Computed values

1. KNa2Cl3 in Immm, +1% uniaxial deformation along [100]: HSEsol calculated band gap 6.26 eV